Simulation summary

Formula	Symmetry	Functional	Reciprocal of the direction-averaged inverse hole effective mass [m_e]	Shear modulus (VRH average) [GPa]	Young's modulus E in the Hill approximation [GPa]	Elastic stiffness c11 [GPa]	Elastic stiffness c12 [GPa]
Ag1 Cu1 Mg1 Se4 Si1	I-4	DFT (PBEsol)	0.281	19.04	51.84	80.90	57.20